First-principles data

We ran r2SCAN on an O atom (bonded to 1 In, 2 Ga and 1 Zn; 2.98 Å from the defect) at interstitial H (charge -1; as a hydroxyl; nearest metals Ga at 2.3 Å, Ga at 2.6 Å, In at 2.9 Å, Ga at 2.9 Å and Zn at 3.0 Å) in InGaZnO₄ (amorphous, quench rate = 270 K/ps) (remark: such values missed their lab check; a learned potential made the glass; metals trap two of the electrons, and in HSE06 such forms are almost never as stable as charge +1; includes a lasting rearrangement of the glass) and found that its quadrupole coupling C_Q of ¹⁷O is 2.40 MHz and its field-gradient asymmetry η is 0.57.